Simulation summary

amorphous In-Ga oxide (In:Ga = 1:1), In atom (neighbours O at 2.08, 2.13, 2.18, 2.26 and 2.30 Å; H at 1.84 Å; nearest metal Ga at 3.09 Å; 1.84 Å from the defect) at an O vacancy holding one H (charge -1; as H on metal; the missing O was bonded to 1 In and 2 Ga; nearest metals Ga at 1.6 Å, Ga at 1.6 Å, In at 2.3 Å, In at 3.4 Å and Ga at 3.6 Å)
functional: LAK on r²SCAN geometries
remark: such values missed their lab check, which had only other elements; a learned potential made the glass; metals trap two of the electrons, and in HSE06 such forms are almost never as stable as charge +1
¹¹⁵In quadrupolar coupling constant C_Q: -112 MHz
electric-field-gradient (EFG) asymmetry η: 0.39

amorphous mixed oxide of indium, gallium and zinc in the atomic proportions 2:3:1, In atom (bonded to 6 O at 2.04 to 2.63 Å), quenched sample no. 4, free of defects
functional: r2SCAN meta-GGA
remark: such values missed their lab check, which had only other elements; a learned potential made the glass
¹¹⁵In quadrupolar coupling constant C_Q: -234 MHz
electric-field-gradient (EFG) asymmetry η: 0.48

amorphous InGaO_x (In/Ga = 2/1), In atom (bonded to 6 O at 2.11 to 2.28 Å), quenched sample no. 7, free of defects
functional: HSE06 on r²SCAN geometries
remark: such values missed their lab check, which had only other elements; a learned potential made the glass; the sign means little, as η is near 1
¹¹⁵In quadrupolar coupling constant C_Q: -148 MHz

amorphous InZnO_x (In/Zn = 2/1), In atom (bonded to 6 O; 2.69 Å from the defect) at interstitial H (charge -1; as a hydroxyl; nearest metals In at 2.4 Å, In at 2.7 Å, In at 2.7 Å, In at 2.8 Å and Zn at 2.8 Å)
functional: r2SCAN meta-GGA
remark: such values missed their lab check, which had only other elements; a learned potential made the glass; the structure isn't a minimum in HSE06; it may ionize in a larger cell; metals trap two of the electrons, and in HSE06 such forms are almost never as stable as charge +1
¹¹⁵In quadrupolar coupling constant C_Q: -198 MHz
electric-field-gradient (EFG) asymmetry η: 0.68